Computed values

tantalum nitride (space group No. 164), neutral vacant Ta site (VTa), 36 atoms per supercell; r2SCAN; average nearest-neighbor outward relaxation at the defect site 0.049 angstrom; maximum atomic displacement in the host lattice 0.151 angstrom